Calculated properties

## bare Ir(111), surface Ir atom (bonded to 9 Ir, and to Cl and Si of the adsorbate; 0.1 Å above the adsorbate-free surface's top heavy atom) beside reacted SiHCl3 (split into Cl2Si (on Ir), H (on Ir) and Cl (on Ir)), coverage 0.98 per nm²
PBEsol ΔSCF on r2SCAN+rVV10 geometries results
remark: its lab check passed, but had no case like this; other products may be lower
Ir 4f7/2 binding energy (referenced to the Fermi level, calibrated to one measured line): 60.48 eV
ΔE_B(Ir 4f7/2) relative to the substrate line: -0.33 eV